Be-substituted Si3Ge (P-4m2, 6.25% of Ge atoms replaced, dopant density 7.5×10²⁰ cm⁻³), neutral dopants arranged periodically in an ordered alloy, fixed undoped r2SCAN cell, without spin-orbit interaction by LAK on r2SCAN geometries (remark: the same calculation in HSE06 missed its lab check) => m_opt,c of the pristine host under rigid-band hole doping to the same carrier concentration 0.390 m0, rigid-band in-plane (⊥ c) optical effective mass of the undoped host at the same hole density 0.388 m0
V-doped 2H-MoS2 (P63/mmc) with 3.12% of Mo sites substituted (5.8×10²⁰ cm⁻³), layered bulk crystal, periodic neutral dopants, pristine r2SCAN+rVV10 cell, no SOC by TASK on r2SCAN+rVV10 geometries (remark: the same calculation in HSE06 missed its lab check) => m_opt,c of the pristine host under rigid-band hole doping to the same carrier concentration 1.05 m0, rigid-band in-plane (⊥ c) optical effective mass of the undoped host at the same hole density 0.727 m0
Zn-substituted InAlP2 (P-4m2, 3.12% of Al atoms replaced, dopant density 3.4×10²⁰ cm⁻³), neutral dopants arranged periodically in an ordered alloy, fixed undoped r2SCAN cell, without spin-orbit interaction by TASK on r2SCAN geometries (remark: the same calculation in HSE06 missed its lab check) => m_opt,c of the pristine host under rigid-band hole doping to the same carrier concentration 0.680 m0, rigid-band in-plane (⊥ c) optical effective mass of the undoped host at the same hole density 0.540 m0
2H-WSe2 (P63/mmc) containing 2.0×10²¹ cm⁻³ substitutional Cl_Se defects (6.25% of Se sites), layered bulk crystal, periodic neutral dopants, pristine r2SCAN+rVV10 cell, no SOC by TASK on r2SCAN+rVV10 geometries (remark: the same calculation in HSE06 missed its lab check) => rigid-band optical mass m*_opt along c of the undoped crystal at matched electron density 0.894 m0, m_opt,⊥c (undoped host, RBA, matched electron concentration) 0.561 m0